Computed values

Within DFT-HSE06, Ag2MgNiF6 (Fm-3m, no. 225) is found to have a max abs(m) in Ni atomic spheres of 1.76 μ_B.